We ran detailed balance with unit sticking on RPBE//rev-vdW-DF2 on RhCp(CO)2 adsorbed on Rh(211) (remark: the same calculation in rev-vdW-DF2 missed its lab check on binding energies; a bond is so stretched that an adsorbate may be little more than its pieces) and found that its log₁₀ of the desorption rate coefficient in s⁻¹ at 200 °C is -9.0, its log₁₀ of the desorption rate coefficient in s⁻¹ at 300 °C is -4.2 and its log₁₀ of the desorption rate coefficient in s⁻¹ at 400 °C is -0.8.
When the reaction Hf(NEtMe)4 → C12H31HfN4* + H* (by C-H scission, on the surface's metal atoms; Hf(NEtMe)4 = tetrakis(ethylmethylamido)hafnium) on W(110), with half a layer of O in threefold hollows (2×1) (1.13 nm² cell, gas at 10 Pa) is calculated with transition-state theory on r2SCAN+rVV10 (remark: this method missed its lab check on sticking probabilities; crowded by its periodic images; with estimated vibrations), the Arrhenius activation energy of the surface reaction starting from the adsorbed state at 250 °C is 0.40 eV, the log10(ν / s⁻¹) of the reaction out of the adsorbed state at 250 °C is 12.8, the base-10 logarithm of the unimolecular rate constant from the adsorbed state in s⁻¹ at 250 °C is 9.0, the common logarithm of the rate coefficient for the reverse process (per second) at 250 °C is 4.9 and the log10 of the reaction probability per impingement at T = 250 °C is 0.0.
When the gas-phase dissociation CH2FCH=CH2 → C2H3 + CH2F (parent molecule: 3-fluoropropene) is calculated with ωB97M-V//ωB97X-D3(BJ) (remark: not checked against measurements), the BDE at 0 K is 4.35 eV.
When the gas-phase reaction Hf(N(CH3)2)3Cp + C6H5OH → Hf(OC6H5)(N(CH3)2)3 + CpH (second reactant: a molecular model of a phenolic hydroxyl; surface modeled: an oxidised carbon mask, or a resist) is calculated with transition-state theory with Eckart tunneling on ωB97M-V//ωB97X-D3(BJ) (remark: not checked against measurements), the log10 of the ratio of reaction rate to collision rate at 100 °C in the high-pressure limit is -13.5, the log10 of the ratio of reaction rate to collision rate at 200 °C in the high-pressure limit is -12.2, the log10 of the ratio of reaction rate to collision rate at 300 °C in the high-pressure limit is -11.3 and the log10 of the ratio of reaction rate to collision rate at 400 °C in the high-pressure limit is -10.7.
When F on O's site in amorphous In-Zn oxide (In:Zn = 1:3) (mean over sites, Fermi level at the conduction band minimum, against ½F2 and ½O2) is calculated with HSE06 hybrid DFT (remark: a learned potential made the glass; not checked against measurements; the sites that gave a value needn't be typical; some sites trap no further electrons; some of its traps are shallow in r2SCAN, and may ionise in a larger cell), the charged-state formation energy (q = -1) is 1.39 eV.
When Cr_Ru in RuAl [Pm-3m] is calculated with r2SCAN + defect scattering theory (remark: not checked against measurements), the dρ_0/dc (c → 0) is 4.63 μΩ cm per at.%.
We ran ωB97M-V//r2SCAN+rVV10 on the etch reaction NiCl2(s) + 2 H2O(g) → Ni(OH)2(g) + 2 HCl(g) of bulk crystalline NiCl2 [R-3m] (remark: only r2SCAN+rVV10 has a lab check's verdict) and found that its overall ΔE per removed atom is 4.33 eV.
When the reaction Hf(NMe2)4 → HfC8H24N4(H2)* (in which the surface's O-H bond parts, with what it took from the surface in brackets; Hf(NMe2)4 = tetrakis(dimethylamido)hafnium) on a-Ta2O5 with an OH site density of 4.7 sites/nm² (surface cell area 1.27 nm², p = 10 Pa) is calculated with transition-state theory on HSE06-D3(BJ)//r2SCAN+rVV10 (remark: r2SCAN+rVV10 missed its lab check on sticking probabilities; no saddle was found; one patch of a glass that a learned potential made; the product can fall back, so it assumes a further step that takes 1 s; the slab has a lower form), the base-10 logarithm of the per-site net rate in s⁻¹ at 150 °C, assuming no competing reactions is 4.1, the base-10 logarithm of the per-site net rate in s⁻¹ at 250 °C, assuming no competing reactions is 4.1, the base-10 logarithm of the per-site net rate in s⁻¹ at 350 °C, assuming no competing reactions is 4.0 and the base-10 logarithm of the per-site net rate in s⁻¹ at 450 °C, assuming no competing reactions is 1.4.
We ran harmonic transition-state theory on RPBE//rev-vdW-DF2 on the reaction MoO(PhEt)* → Mo(PhEt)* + O* on Mo(110) (PhEt: ethylbenzene) (remark: the saddle has no imaginary mode on a rigid slab) and found that its 200 °C forward rate constant, log10(k/s⁻¹) is 6.3, its 300 °C forward rate constant, log10(k/s⁻¹) is 7.5, its 400 °C forward rate constant, log10(k/s⁻¹) is 8.3 and its log10 of the backward rate constant in site⁻¹ s⁻¹ at 300 °C and unit coverages is 5.2.
When a nearest-neighbor F_i–Al_Si pair in diamond cubic Si [Fd-3m] (charge 0, C1 symmetry, atom: the defect's F, with 1 Si and 1 Al as neighbours) is calculated with r2SCAN meta-GGA, the largest principal self-force constant with all other atoms frozen is 29.1 eV/Å², the intermediate principal value of the onsite force-constant tensor Φii (all other atoms clamped) is 0.96 eV/Å² and the self-force constant along the softest principal axis with the rest of the lattice frozen is 0.82 eV/Å².
When polar orthorhombic (Pca21) ZrO2 with Al on 3.12% of the cation sites and Ta on 3.12% of the cation sites (stress-free, one quasi-random Zr30AlTaO64 cell, uniform polarization reversal with oxygen crossing the cation planes, through Pbcm) is calculated with HSE06 on r2SCAN+rVV10 geometries (remark: not checked against measurements), the activation barrier for ferroelectric switching is 162.3 meV per formula unit.
When Si_N in beta-Si3N4 (N site with Si coordination number 3 and average bond distance 1.73 Å, supercell moment 1 μB for charge +2, 0 μB for charge +1) is calculated with HSE06 hybrid DFT (remark: such barriers missed their lab check, and real ones can be far lower), the Eb,p (classical, CC diagram, q = +1 before capture) is 0.10 eV and the Marcus activation energy for hole capture by the defect in charge state +1 is 0.10 eV.
When the first transition state in the aqueous cleavage of the Si-O bond of Si(OH)3-OAl(OH)2(H2O) (a cluster model of a silicate of Al) by HF with H3O⁺ (3 further explicit waters, etchant at 1 mol/L, its parts already together, associative path; at this point: Si-F forms) is calculated with ωB97M-V/SMD//B3LYP-D4, the Wiberg bond order (WBO) of the silicon–oxygen bond to the leaving group is 0.78, the IAO atomic charge at the Si centre is 1.91 e, the IAO charge on the leaving O is -1.07 e and the Wiberg bond order (WBO) of the forming silicon–fluorine bond is 0.23.
We ran HSE06 on r2SCAN geometries on an O atom (bonded to 2 In and 1 Ga; 3.47 Å from the defect) at interstitial H (charge +1; as a hydroxyl; nearest metals Ga at 2.4 Å, Ga at 2.5 Å, Ga at 2.5 Å, Ga at 2.7 Å and In at 3.2 Å) in a-InGaZnO (In:Ga:Zn = 1:3:2) (remark: such values missed their lab check; a learned potential made the glass) and found that its electric quadrupole coupling constant C_Q of the O-17 nucleus is 4.33 MHz.
When a vacancy of Al next to a vacancy of O in θ-Al2O3 [C2/m] (charge -2, spin 1/2, on the Al site with 4 O at a mean 1.77 Å and the O site with 3 Al at a mean 1.83 Å, about Cs symmetry, nucleus: Al with 6 O at 1.81 to 2.08 Å, part of the defect, 7.49 Å from the atom with the most spin) is calculated with PBEsol on HSE06 geometries, the e²qQ/h of ²⁷Al is -11.6 MHz and the spin density integrated over the atom's Voronoi cell is 0.000 electrons.
When substitutional Cl on the O site in amorphous In-Zn-O (In:Zn = 1:2) (O site, originally CN = 3 with r(O–Zn) = 1.87, 1.89 Å and r(O–In) = 2.13 Å, EC − EF = 0, w.r.t. ½Cl2 and ½O2) is calculated with HISS (remark: a learned potential made the glass; not checked against measurements; one site in one model), the charged-state formation energy (q = +1) is 0.93 eV.
When gaseous Ni(MeCp) (name: (methylcyclopentadienyl)nickel) is calculated with ωB97M-V//ωB97X-D3(BJ) (remark: a ground state's spin is unsure), the change in cation energy upon geometry optimization from the neutral structure is -0.04 eV and the anion relaxation energy (E_relaxed − E_neutral geometry) is -0.04 eV.
We ran r2SCAN+rVV10 on the tetragonal polymorph of HfO2 (P42/nmc) with 3.12% of its cation sites taken by Sc and 3.12% by Ta (stress-free, Hf30ScTaO64 SQS supercell, one configuration) and found that its mass per unit volume is 10.403 g cm⁻³.
We ran CCSD(T)//ωB97X-D3(BJ) on dissociative ionization of gas-phase SnHBr by electron impact to give SnBr⁺ + H + 2e⁻ (remark: not checked against measurements) and found that its thermochemical threshold Eth(0 K) is 9.59 eV.
We ran r2SCAN-D4//ωB97X-D3(BJ) on the gas-phase dissociation WClBr → WBr + Cl (remark: not checked against measurements; a ground state's spin is unsure) and found that its BDE at 0 K is 4.55 eV.
When the gas-phase dissociative ionization e⁻ + In(OiPr)2 → In(OiPr)⁺ + OiPr + 2 e⁻ is calculated with r2SCAN-D4//ωB97X-D3(BJ) (remark: not checked against measurements), the thermochemical threshold Eth(0 K) is 9.46 eV.
When Cu_Hf in monoclinic HfO2 [P21/c] (net magnetization 1 μB (q = 0), 2 μB (q = -1), metastable geometry for q = 0) is calculated with r2SCAN + one-dimensional multiphonon theory with HSE06 coupling (remark: the same atoms are lower as another defect; may be a broken-symmetry spin state; the spin is unsure; the host also self-traps holes; from an extrapolated curve; other routes probably dominate; such values missed their lab check badly, and real capture can be far faster), the hole trapping cross-section at 300 K, direct multiphonon mechanism, trap charge -1 before capture is 1.3e-17 cm².
We ran ωB97M-V/SMD//B3LYP-D4 on aqueous Si-O scission with H2PO4⁻ as the etching species (SiF3-OSi(OH)3 cluster for SiO2) (explicit solvation by 3 further H2O, 1 mol dm⁻³ etchant, by an associative mechanism) (remark: this method missed its lab check; the change with temperature is unreliable) and found that its overall free-energy barrier ΔG‡ (80 °C, largest climb from the reactants or any earlier minimum) is 35.9 kJ mol⁻¹, its log10 k (Eyring, per bond, k in s⁻¹, 80 °C, 1 M etchant) is 7.6, its overall free-energy barrier ΔG‡ (160 °C, largest climb from the reactants or any earlier minimum) is 38.7 kJ mol⁻¹ and its log10 k (Eyring, per bond, k in s⁻¹, 160 °C, 1 M etchant) is 8.3.
We ran ωB97M(2)//PBE0-D3(BJ) on the gas-phase reaction RuCp(dmpd) + NH3 → Ru(dmpd)(NH2) + CpH (dmpd: 2,4-dimethylpentadienyl) (remark: not checked against measurements; the saddle lies below the separated products; the barrier from the reactants' complex may be much higher) and found that its ΔH^‡ at 298 K for one step, referenced to isolated reactants is 196.6 kJ mol⁻¹.
When the gas-phase reaction Mo(OEt)6 → Mo(OEt)5 + OEt is calculated with a collision-limit estimate on ωB97M-V//PBE0-D3(BJ) (remark: not checked against measurements), the log10 of the upper-bound first-order rate constant (s⁻¹) in the high-pressure limit at 200 °C is -0.8, the log10 of the upper-bound first-order rate constant (s⁻¹) in the high-pressure limit at 300 °C is 3.0 and the log10 of the upper-bound first-order rate constant (s⁻¹) in the high-pressure limit at 400 °C is 5.7.
When an N dangling bond (backed by two Si) near the interface of Si3N4 on the polar faces of Al0.25Ga0.75N (1.8 Å into the amorphous Si3N4 from interface 2, the N face, (000-1), of Al0.25Ga0.75N against Si3N4, total charge 0, reaction: among the atoms of N• + H2, a step that breaks N-H and N-H and forms N-Si, N-H and Si-H) is calculated with r2SCAN meta-GGA (remark: one path at one site in one model; a more direct path may be much lower; the products have a lower arrangement; not checked against measurements), the reverse reaction barrier is 0.32 eV.
We ran r2SCAN-D4/SMD//B3LYP-D4 on the aqueous reaction of H3PO4 with SiF3–N(SiH3)2 (a molecular model of silicon nitride) to cleave the Si–N linkage (explicit solvation by 3 further H2O, 1 mol dm⁻³ etchant, by an associative mechanism) (remark: this method missed its lab check) and found that its Gibbs free energy of the product complex relative to the separated reactants at 25 °C is -15.2 kJ mol⁻¹.
When a free-standing α-Ga2O3(11-20) thin film (corundum, R-3c, 6 cation layers) (indexing cell 5.0 Å × 5.0 Å × 13.4 Å, H2O uptake of 2 per 39 Å² per side) is calculated with r2SCAN+rVV10 (remark: not checked against measurements), the surface stress component parallel to the 5.33 Å lattice vector (positive = tensile) is -1.55 N/m, the in-plane surface stress normal to the 5.33 Å lattice vector (positive = tensile) is 0.55 N/m and the absolute value of the shear surface stress τxy with x parallel to the 5.33 Å lattice vector is 0.38 N/m.
When an O atom (bonded to 1 In, 2 Ga and 1 Zn at 1.89 to 2.45 Å) in a-InGaZnO (In:Ga:Zn = 4:2:3) (quenched sample no. 2, free of defects) is calculated with LAK on r2SCAN geometries (remark: such values missed their lab check; a learned potential made the glass; the sign means little, as η is near 1), the electric quadrupole coupling constant C_Q of the O-17 nucleus is -1.66 MHz.
We ran ωB97M-V//r2SCAN+rVV10 on the reaction InCl3* + NMe3(g) → InCl3(NMe3)* at a top In atom (originally bonded to 5 O) on (111)-oriented bixbyite In2O3 with a clean surface (1.78 nm² slab cell) (remark: not checked against measurements; a state may be metastable; the last uptake includes an O atom's return to its site) and found that its energy of reaction for ligand uptake is -0.92 eV.
When Ta on Ga's site in wurtzite GaN [P63mc] (charge +2, no free-carrier scattering, 1e20 defects/cm³) is calculated with HSE06 (partly with r2SCAN force constants) + T-matrix and Boltzmann transport (remark: the same calculation in r2SCAN missed its lab check on dopants that give free carriers; the defect's scattering is probably a little low; from a small supercell, whose images affect the defect strongly), the lattice thermal conductivity perpendicular to the c axis at 300 K is 105 W/(m K) and the c-axis lattice thermal conductivity κL at 300 K is 97.3 W/(m K).
We ran optB86b-vdW on r2SCAN geometries on Ru solute in Mo2C [Pbcn] (rich limits from the elemental reference phases or the onset of spontaneous vacancy formation, neglecting secondary compound phases) (remark: not checked against measurements; a lower, disordered structure isn't counted; this route is in doubt) and found that its activation energy for interstitial diffusion at equilibrium under Mo-rich conditions, referenced to the most stable site is 5.03 eV and its activation energy for interstitial diffusion at equilibrium under C-rich conditions, referenced to the most stable site is 5.31 eV.